Ge3H10Cl2N2O4 (P-1)
functional: LDA
CBM effective mass: 1.06 m₀

MgBe3S3Se (Pmm2)
functional: r²SCAN
calculated E_gap: 3.26 eV